DFT results

Calculations on IrO2 (P42/mnm) with LAK yield a density of electronic states g(E) within roughly 0.2 eV on either side of the Fermi level of 0.514 states/eV per atom. Calculations on La₂CoRh₂Ni (C2/m) (+1.6% uniaxial strain along [010]) with r2SCAN yield a density of electronic states g(E) within roughly 0.2 eV on either side of the Fermi level of 0.709 states/eV per atom, an elastic strain energy of 1.377 meV/atom and a longitudinal stress in uniaxial tension (+) or compression (−) of 1.624 GPa. Calculations on Ag₂PS₃ (Imm2) (on the lattice of Ag2AsS3) with HSE06 (remark: doubtful: it relaxed to a cell whose proportions differ from the given one's by over 8%) yield a density of electronic states g(E) within roughly 0.2 eV on either side of the Fermi level of 0.074 states/eV per atom. With WC, we obtain for VTi₂SiC₄ (P3m1) (on the lattice of TaTi2SiC4) a density of electronic states g(E) within roughly 0.2 eV on either side of the Fermi level of 0.368 states/eV per atom.